DFT results

| Crystal | Space group | Method | Result |
|---|---|---|---|
| LiInTe2 | Pna21 | DFT (r2SCAN) | shear modulus 11 GPa; Young's modulus 30 GPa |
| magnesium cyanamide | R3̄m, no. 166 | r²SCAN+rVV10 | density 2.50 g/cm³; energy above competing phases -325 meV/atom; cohesive energy 5.57 eV/atom |
| La₇YO₁₂ (lanthanum yttrium oxide) | C2/c, no. 15 | hybrid DFT (HSE06) | calculated band gap 4.78 eV |
| Sn2Nb2O7 | P1 | r²SCAN+rVV10 | net moment 0.00 μB/atom |